{"formula": "Al-doped, O-deficient tetragonal HfO2 (P42/nmc) with Al on 12.5% of cation sites and compensating vacancies on 3.12% of O sites", "case": "fully relaxed Hf28Al4O62 supercell, one special quasi-random structure", "xc": "r2SCAN+rVV10", "remark": "the tetragonal cell is distorted, and is tetragonal only on average", "Born effective charge Z* of Al (average) [e]": 3.11, "Born effective charge Z* of Hf (average) [e]": 5.11, "Born effective charge Z* of O (average) [e]": -2.51}
{"formula": "a regular Ga-O bond near the interface of amorphous HfO2 on amorphous InGa3Zn2O8", "case": "1.6 Å into the amorphous InGa3Zn2O8 from interface 2, total charge 0, reaction: among the atoms of Ga-O + H2, a step that breaks Ga-O, In-O, In-O, Hf-O, Hf-H and H-H and forms In-H, O-Hf and O-H", "xc": "DFT (r2SCAN)", "remark": "one path at one site in one model; a more direct path may be much lower; the reactants have a lower arrangement; not checked against measurements", "forward barrier height [eV]": 1.18}
{"formula": "substitutional tungsten on an zirconium site in a-Ru50Zr50", "case": "unweighted average over sites", "xc": "PBEsol on r2SCAN geometries", "remark": "not checked against measurements; a learned potential made the glass; only 1 site gave a value; sites were chosen for an easy hop of the host's atom", "binding energy of the solute–V_Zr pair at neighbouring sites (positive = bound) [eV]": -0.13, "migration barrier into a neighboring Zr vacancy [eV]": 0.69}
{"formula": "gas-phase reaction [In(OtBu)]2 → 2 In(OtBu)", "xc": "a collision-limit estimate on ωB97M-V//PBE0-D3(BJ)", "remark": "not checked against measurements", "upper limit of log10 k∞ (k∞ in s⁻¹) at 200 °C": 3.3, "upper limit of log10 k∞ (k∞ in s⁻¹) at 300 °C": 6.2, "upper limit of log10 k∞ (k∞ in s⁻¹) at 400 °C": 8.2}
{"formula": "interstitial O2 in a-InGaZnO with In:Ga:Zn = 1:2:1", "case": "void-adjacent site where it sits as triplet O2 in charge state 0, neither O bonded to a metal, EF at the CBM, relative to O2 gas", "xc": "hybrid DFT (HSE06)", "remark": "a learned potential made the glass; not checked against measurements, and a related check on crystals missed; without dispersion; one site in one model", "energy of formation for charge state 0 [eV]": 0.65, "energy of formation for charge state -1 [eV]": -0.06, "energy of formation for charge state -2 [eV]": -0.30}
{"formula": "GaMe3 adsorbed on bare wurtzite ZnO(10-10)", "case": "coverage 0.75 per nm², intact", "xc": "r2SCAN+rVV10", "remark": "partly dissociated, with a bond stretched by over 18%", "energy cost of deforming the surface to its adsorbed geometry [eV]": 0.67, "adsorbate preparation energy [eV]": 1.67, "E_int between the deformed adsorbate and surface [eV]": -4.10, "ΔEc,nl on adsorption (nonlocal dispersion term) [eV]": -0.39}
{"formula": "cubic GaAs", "sg": "No. 216", "case": "sheared along [100] on (001), cell otherwise free to relax", "xc": "DFT (r2SCAN)", "energy increase ΔE relative to the unsheared crystal at 35% shear strain [meV per atom]": 418.3}
{"formula": "wurtzite AlN with Lu on 33.3% of the cation sites", "case": "(0001) film at -2% biaxial strain, one quasi-random Al32Lu16N48 cell, single domain", "xc": "DFT (LDA)", "remark": "the same calculation in r2SCAN+rVV10 missed its lab check", "out-of-plane d33,f of a substrate-clamped film [pm/V]": 6.56}